First-principles data

When Ba2P7Br (space group P21/m) is calculated with r2SCAN, the crystallographic density D_x is 3.61 g/cm3, the energy above the convex hull of competing phases is -23 meV per atom and the cohesion energy is 3.85 eV per atom.